At the mBEEF level, tetragonal CdSc₂ZrO [P4/mmm, no. 123] (in the unit cell of MgSc₂ZrO) shows a density of states within about 0.2 eV of the Fermi level of 0.599 states/eV per atom.

According to DFT-r2SCAN, trigonal Ge₆SiC [P3m1, no. 156] (-1.5% isotropic strain within the (0001) plane) has a volume of 19.2 Å³/atom.